{"compound": "Au3Ti3C2", "space_group": "P63/mmc", "method": "DFT-r2SCAN", "E_form [eV per atom]": -0.69}